DFT results

Crystal & Space group & System & Method & Remark & Result \\
\hline
monoclinic hafnium oxide & P2₁/c & complex of a carbon atom occupying an oxygen lattice site and a strontium atom occupying a hafnium lattice site (C_{O}–Sr_{Hf}), charge +4, at a 3-fold site of O, C1 symmetry, local vibrational mode: the 2nd highest of 4 & RPBE at r²SCAN's lattice & its lab check passed, but had no case like this & harmonic wavenumber 1397 cm-1 \\
V_Te in free-standing monolayer 2H-WTe₂ & - & - & HSE06 & not checked against measurements & formation energy when neutral (from solid Te) 2.57 eV; formation energy when neutral (W-rich) 2.37 eV; formation energy when neutral (Te-rich) 2.57 eV \\
Gd dopant on the Hf site at the 180° (100) domain wall in orthorhombic Pca2_1 Hf₀.₅Zr₀.₅O₂ & - & same tetragonal pattern in both domains, no polar-layer offset, cation species alternating by plane along [001], defect charge -1, site (0, 0, 0) of the nonpolar parent cell, wall area per defect 51 Å² & r²SCAN+rVV10 & - & shortest bond of Gd (at its best place at the wall) 2.19 Å; Bader charge of Gd (at its best place at the wall) 2.21 e; shortest bond of Gd (in its preferred domain) 2.17 Å; Bader charge of Gd (in its preferred domain) 2.20 e \\
amorphous InGaZnO4 of low density (5.53 g/cm³) & - & O atom (bonded to 1 In and 3 Zn; 2.77 Å from the defect) at an O vacancy holding one H (charge -1; as H on metal; the missing O was bonded to 1 In, 1 Ga and 1 Zn; nearest metals Zn at 1.8 Å, In at 2.4 Å, Ga at 2.8 Å, In at 2.9 Å and Zn at 3.0 Å) & HSE06 on r²SCAN geometries & such values missed their lab check; a learned potential made the glass; metals trap two of the electrons, and in HSE06 such forms are almost never as stable as charge +1; includes a lasting rearrangement of the glass & quadrupole coupling C_Q of ¹⁷O 1.70 MHz \\
surface reaction MoO₂Br₂(ads) + SiCl₃(ads) → MoO₂Br(ads) + SiBrCl₃(ads) on Si-terminated tetragonal MoSi₂(112) & - & - & harmonic transition-state theory on RPBE//rev-vdW-DF2 & further bonds break past the saddle & log10 of the forward rate constant in s⁻¹ (200 °C, per site at unit coverages) 2.0; log10 of the forward rate constant in s⁻¹ (300 °C, per site at unit coverages) 3.8; log10 of the forward rate constant in s⁻¹ (400 °C, per site at unit coverages) 5.1 \\
the reaction Al(CH3)* → Al* + CH3* on Al/Ni-terminated NiAl(110) precovered with 12.8 Al per nm² & - & 0.94 nm² cell & rev-vdW-DF2 & this method missed its lab check on clean surfaces' barriers & activation barrier from the adsorbed reactant 0.65 eV; energy of the transition state less that on the clean surface, both relative to the gas -0.48 eV \\
reaction Mo(NH3)(Cp)* → Mo(NH3)* + (Cp)* on Mo/N-terminated β-Mo2N(001) & - & - & harmonic transition-state theory on r²SCAN+rVV10//rev-vdW-DF2 & the same calculation in rev-vdW-DF2 missed its lab check on barriers; DFT didn't follow the whole path & log10 of the forward rate constant in s⁻¹ (200 °C) 3.2; log10 of the forward rate constant in s⁻¹ (300 °C) 4.9; log10 of the forward rate constant in s⁻¹ (400 °C) 6.0; log10 of the backward rate constant in s⁻¹ (300 °C, per site at unit coverages) 4.1 \\
AlI₃ on the Al/Ir-terminated (110) surface of IrAl & - & - & detailed balance with unit sticking on RPBE//rev-vdW-DF2 & the same calculation in rev-vdW-DF2 missed its lab check on binding energies & log10 of the desorption rate constant in s⁻¹ (200 °C) -2.7; log10 of the desorption rate constant in s⁻¹ (300 °C) 0.7; log10 of the desorption rate constant in s⁻¹ (400 °C) 3.1 \\
amorphous SiO2 with 4.1 OH per nm² & - & reaction O-[C4H12NSi]* + Hf(NEtMe)4 → O-Hf(NEtMe)3* + [C4H12NSi]NEtMe (Hf(NEtMe)4 = tetrakis(ethylmethylamido)hafnium) at a full inhibitor layer of bis(dimethylamino)dimethylsilane (bound by SiMe2(NMe2)2 + H* → SiC4H12N* + C2H7N; 2.1 per nm²), less one molecule per cell,, 1.45 nm² cell, gas at 10 Pa & transition-state theory on ωB97M-V//r²SCAN+rVV10 & not checked against measurements; one patch of a glass that a learned potential made; the reference layer relaxed to a lower form; the slab has a lower form; with estimated vibrations & log10 of the rate constant of the reaction from the adsorbed state in s⁻¹ (250 °C) -3.5 \\
CH₃C(CH)(CH₃)NH₂* → CH₃C(C)(CH₃)NH₂* + H* on Mo(110) & - & - & r²SCAN+rVV10//rev-vdW-DF2 & not checked against measurements & reaction energy (each species adsorbed separately) -0.64 eV \\
bare Ru(0001) slab & - & reaction Ru(dmbd)(CO)3 → Ru(dmbd)(CO)2* + CO* (Ru(dmbd)(CO)3 = tricarbonyl(2,3-dimethylbutadiene)ruthenium) at a full inhibitor layer of acetylacetone (enol) (bound by Hacac → C5H7O2* + ½ H2; 2.5 per nm²), in-plane cell area 1.57 nm² & optB88-vdW//r²SCAN+rVV10 & not checked against measurements; the inhibitors move aside, over an unknown barrier & reaction energy (from the separated reactants to the adsorbed products) -1.01 eV \\
Si (silicon) & - & substitutional yttrium (Y_{Si}), total spin moment of 0 μB in the +1 charge state and 1 μB in the 0 charge state & DD-r²SCAN & - & mass-weighted displacement ΔQ between the charge states (+1/0) 5.24 amu^½ Å; largest displacement of an atom between the charge states (+1/0) 0.42 Å \\